First-principles data

rSCAN gives CaSrBr2 in R-3m, #166 (remark: doubtful: it includes the strain energy of another functional's geometry) a formation enthalpy of -1.7 eV/atom.
PBEsol gives Ag3Hg4 in I4/mmm, #139 a formation enthalpy of 0.0 eV/atom. Measurements on Ag3Hg4 (phase not stated) find a formation enthalpy of -1.3 kJ/mol.
r2SCAN+D3(BJ) predicts that IrTeBr in P3m1, #156 has a formation enthalpy of -0.4 eV/atom.
PBEsol+D3(BJ) predicts that Hg5SSe4 in I-4, #82 (remark: doubtful: it includes the strain energy of another functional's geometry) has a formation enthalpy of -0.1 eV/atom.
r2SCAN predicts that AgCsF2 in R-3m, #166 has a formation enthalpy of -1.9 eV/atom.
PET-OMat-S+D3(BJ) (machine-learned potential) predicts that MgSiS3 in R-3, #148 has a formation enthalpy of -1.0 eV/atom.
PET-OMat-S (machine-learned potential) predicts that Nb2ZrN in P4/nmm, #129 has a formation enthalpy of -0.9 eV/atom.
HSE06 gives CaSrNI in R-3m, #166 a formation enthalpy of -1.2 eV/atom.
r2SCAN gives AlRuBiLaO6 in R3, #146 a formation enthalpy of -2.3 eV/atom.
MACE-MPA-0 (machine-learned potential) predicts that AlNi4Y in Cmmm, #65 has a formation enthalpy of -0.5 eV/atom.
r2SCAN+rVV10+SOC predicts that Pb4Se2STe in Cm, #8 has a formation enthalpy of -0.5 eV/atom.
PBEsol predicts that V4N2AsSb in P-6m2, #187 has a formation enthalpy of -0.8 eV/atom.